optB88-vdW//rev-vdW-DF2 predicts that the reaction acac* + HCOOH* → Hacac* + HCOO* on Mo(111) (Hacac: acetylacetone (enol), acac: acetylacetonate) (remark: not checked against measurements) has a reaction energy for separately adsorbed reactants and products of 0.00 eV.